DFT results

compound  system  theory  remark  Fermi-referenced Rh 3d5/2 XPS binding energy calibrated to a single measured peak [eV]  Rh 3d5/2 core-level shift with respect to the substrate line [eV]  initial-state component of the Rh 3d5/2 binding energy shift with respect to the substrate line [eV]  final-state contribution to the Rh 3d5/2 core-level shift relative to the substrate peak [eV]
Rh(111) (clean surface)  surface Rh atom (bonded to H and 9 Rh; level with the adsorbate-free surface's top heavy atom; one of 4 alike) beside reacted H2Se (split into Se (on Rh) and 2 × H (on Rh)), adsorbed at a surface density of 1.01 × 10¹⁴ per cm²  r2SCAN ΔSCF on r2SCAN+rVV10 geometries  its lab check passed, but had no case like this; other products may be lower  306.82  -0.40  -0.45  0.05